DFT results

At the r²SCAN, of the electrons alone, at long wavelengths level, Cs2NaSbS4 (I-42m, no. 121) shows a birefringence magnitude of 0.003 and an optical refractive index of 1.939.
According to hybrid DFT (HSE06), SiSeS (Cmmm, no. 65) has a cell volume per atom of 37 Å3/atom.